DFT results

With r²SCAN, we obtain for NeY16Hf4N20 [P-4] (no spin) a mass per unit volume of 7.11 g/cm^3, an E_coh of 6.38 eV/atom and a total DOS at the Fermi energy of 0.153 per eV per atom.

With r²SCAN, we obtain for LaIr2B2 [Fddd] a mass per unit volume of 11.81 g/cm^3, a formation energy with respect to competing phases of -63 meV/atom, an E_coh of 6.96 eV/atom and a total DOS at the Fermi energy of 0.40 per eV per atom.

Calculations on Na2AuBi [Cmcm] with r²SCAN yield a mass per unit volume of 7.02 g/cm^3, a formation energy with respect to competing phases of -34 meV/atom and an E_coh of 2.42 eV/atom.

Calculations on LaHCl2 [P6_3/mmc] with r2SCAN+rVV10 yield a mass per unit volume of 3.87 g/cm^3, a formation energy with respect to competing phases of -7 meV/atom and an E_coh of 4.46 eV/atom.